Calculated properties

## ordered Sn2.5Si0.5N4 [#6]
PBEsol+D3(BJ) results
ΔE_mix vs. P63/m Si3N4 and P63/m Sn3N4: 52.73 meV atom⁻¹